C9H10BrNO4S (P-1, no. 2) / hybrid DFT (HSE06) / computed band gap: 4.73 eV